DFT results

At the r2SCAN level, the (112) surface of FeIr3 (I4/mmm) (ending in FeIr3 over FeIr3) shows an isotropic part of the surface stress tensor (positive for tension) of 3.8 N/m.
At the HSE06 level, the (111) face of thenardite (Na₂SO₄) (Na termination above O, from the bulk band edges) shows an ionisation energy of 6.34 eV.
According to DD-RSH-CAM, a Se-site vacancy in orthorhombic CuBSe₂ (Pna2₁) (Wyckoff site 4a, x = 0.11, y = 0.14, z = 0.61) (remark: further charges may be stable) has a (+/2+) level relative to the valence band maximum of 0.81 eV, a (+/2+) level's depth below the conduction band minimum of 2.07 eV, a (0/+) level relative to the valence band maximum of 0.83 eV, a donor ionization energy (0/+) of 2.05 eV, an acceptor ionization energy (-/0) of 1.35 eV and a (-/0) level's depth below the conduction band minimum of 1.52 eV.
According to r²SCAN+U, the random-alloy phase of Ti₀.₅V₀.₅O₂ (C2/m) has an E_f of -2.87 eV atom⁻¹.
At the r2SCAN level, the (10-10) face of rambergite (MnS) (MnS termination above MnS) shows a calculated band gap at the surface of 2.28 eV.
According to HSE06, substitutional Se on the P site in monoclinic Ca₃Ge₂P₄ (P2₁/c) (crystallographic site 4e, x/a = 0.0, y/b = 0.56, z/c = 0.75) has a (0/+) level relative to the valence band maximum of 1.34 eV and a donor ionization energy (0/+) of 0.04 eV.
According to r²SCAN with HSE06 band edges, substitutional P on the S site in monoclinic CuLaS₂ (P2₁/c) (4e position (0.42, 0.12, 0.72), grown under conditions most conducive to this defect) has an energy of defect formation with the Fermi level at the gap centre of 0.96 eV.
According to r²SCAN+U, rhodonite (MnSiO3) (P-1) has an E_f of -2.71 eV atom⁻¹. As measured, MnSiO3 (P-1) has a formation enthalpy of -1320.9 kJ/mol, or -2.738 eV/atom (298 K).
At the HSE06 level, rhombohedral CdCaSbI (R-3m) shows a calculated monolayer bandgap Eg of 1.42 eV.
At the r²SCAN with HSE06 band edges level, Ag vacancy in AgMg2InS4 (I-42m) (in the growth that favours it most) (remark: further charges may be stable) shows an energy of defect formation with the Fermi level at the gap centre of 0.75 eV.
According to r2SCAN, c-ZrO₂ has an energy above the ground-state hull of 56 meV per atom, a cohesive energy of 7.48 eV atom⁻¹ and a ρ of 6.21 g/cm^3. Experiment gives it a density of 6.09 g/cm³ (cubic, theoretical (fully dense)). Experiment gives ZrO2 (phase not stated) a cohesive energy of 7.7 eV per atom (heat of atomization, solid oxide).
At the r²SCAN+U level, the (132) surface of Ti2VO5 (C2/c) (ending in Ti2VO5 over Ti2VO5) shows a specific surface energy of 1.76 J/m2.
According to r²SCAN with HSE06 band edges, substitutional N on the As site in cubic IrAs₃ (Im-3) (remark: further charges may be stable) has a (2-/-) level relative to the valence band maximum of 0.20 eV and a (2-/-) level's depth below the conduction band minimum of 0.55 eV.
According to r²SCAN with HSE06 band edges, F on O's site in cubic Y2O3 (Ia-3) (remark: further charges may be stable) has a number of singly occupied orbitals in the +1 charge state of 0.00 and a number of singly occupied orbitals in the 0 charge state of 1.
At the HSE06 level, substitutional As on the O site in alpha-quartz SiO₂ (remark: further charges may be stable) shows a (2+/3+) level relative to the valence band maximum of 1.16 eV, a (2+/3+) level's depth below the conduction band minimum of 6.65 eV, a (+/2+) level relative to the valence band maximum of 2.18 eV, a (+/2+) level's depth below the conduction band minimum of 5.63 eV, a (0/+) level relative to the valence band maximum of 2.56 eV and a donor ionization energy (0/+) of 5.25 eV.
At the HSE06 level, substitutional Cd on the Ga site next to substitutional Zn on the Ga site in wurtzite GaN (P6₃mc) shows a net magnetic moment of the defect with charge 0 of 2 μB, a net magnetic moment of the defect with charge -1 of 1 μB and a net magnetic moment of the defect with charge -2 of 0 μB.
According to r2SCAN, interstitial Mg (Mgᵢ) diffusion in zinc-blende InP (charge state +2) has an Em (3D) of 1.01 eV.
At the r²SCAN+rVV10 level, a neutral H-site vacancy in triclinic C₁₄H₁₃N₅OZn (P-1) (2i, frac. coords. 0.19 0.44 0.0, μ_H at the H-rich limit) shows a formation energy without structural relaxation of 2.02 eV and a change in net magnetisation of 1 μB.
According to r2SCAN, tetragonal Ga₅Fe(101) (I4/mcm) (half a plane of Ga termination above Ga) has a vacuum work function of 4.43 eV.
According to r²SCAN+rVV10, a neutral Cs-site vacancy in orthorhombic Cu₂CsBr₃ (Cmcm) (Cs-rich) has an energy of formation of 3.79 eV.
At the r²SCAN+rVV10 level, rhombohedral NbZr₃S₈ (R-3m) shows a NN Nb–S separation of 2.50 Å and a NN Zr–S separation of 2.55 Å.
According to r²SCAN+rVV10 with HSE06 band edges, a Mg-site vacancy in trigonal Mg₂SrAs₂ (P-3m1) (under the most favorable growth conditions for the defect) has an energy of defect formation with the Fermi level at the gap centre of 1.27 eV.
According to r²SCAN+rVV10, monoclinic VRhSe₄ (Cm) has an energy of exfoliation of 23.5 meV/Å^2, an energy per atom required to isolate a layer from the bulk of 80 meV per atom, a ΔV_vac across the monolayer of 0.02 eV and a layer thickness between outermost atomic planes of 3.36 Å.
According to HSE06, monoclinic RuBa₂F₈(20-1) (C2/m) (F termination above F and Ba, from the bulk band edges) has an E_vac − E_CBM of 5.37 eV.
According to r²SCAN+rVV10 with HSE06 band edges, a native Al interstitial in rhombohedral ordered In₀.₅Al₀.₅As (R3m) (under the most favorable growth conditions for the defect) (remark: further charges may be stable) has an E_form at the VBM (q = +3) of 1.00 eV, an E_form at the VBM (q = +2) of 1.74 eV, an E_form at the VBM (q = +1) of 2.80 eV and an E_form at the VBM (q = 0) of 4.17 eV.
At the HSE06 level, substitutional Ga on the Al site next to an Al-site vacancy in sapphire (Al₂O₃) (remark: Ga_Al–v_Al can rearrange into a lower defect; v_Al can rearrange into a lower defect) shows a binding energy Eb (neutral defects, positive = bound) of 0.04 eV.
According to r²SCAN+rVV10, orthorhombic CuYBaSe₃(011) (Cmcm) (Cu termination above Se) has a filled surface-state position with respect to the VB maximum of 0.48 eV and an isotropic part of the surface stress tensor (positive for tension) of 0.9 N/m.
At the r2SCAN level, the (001) surface of BaY2Si2O7F2 (P-1) (ending in Y over F) shows an outward displacement of the outermost Y atoms relative to the slab centre of -0.22 Å.
According to HSE06, triclinic C₄H₁₄MnN₈O₆(010) (P-1) (O (out of HO) termination above H (out of HO) and H, from the bulk band edges) has an E_vac − E_CBM of 4.65 eV.
At the r2SCAN level, a single Ge ↔ Sn site swap in tetragonal SnZn₂GeAs₄ (I-4) (charge: 0) shows an antisite pair formation energy (nearby sites) of 0.03 eV.
According to r²SCAN+rVV10 with HSE06 band edges, H in an interstitial position in cubic NbAu₃Te₄ (P-43m) has a ZPL (e⁻ capture at q = +1) of 1.10 eV, a relaxation energy for electron capture in charge state +1 of 0.46 eV, an average phonon energy for electron capture in charge state +1 of 33 meV, a lower bound on the HR factor for electron capture at charge +1 of 13.8, a classical barrier for nonradiative electron capture in the +1 charge state of 0.23 eV and an Eem (radiative e⁻ capture, initial charge +1) of 0.64 eV.
At the r²SCAN+rVV10 with HSE06 band edges level, substitutional P on the Si site in tetragonal SiSe₂ (I-42d) (under the most favorable growth conditions for the defect) (remark: further charges may be stable) shows an energy of defect formation with the Fermi level at the gap centre of 0.85 eV.